Simulation summary

At the PBEsol level, the (010) facet of cotunnite-type CaF$_{2}$ (3.6 Å slab) shows a mean distance to the nearest neighbour of 2.219 Å, a distance between the film's outermost nuclei of 2.010 Å and a shortest distance between two atoms of 2.219 Å.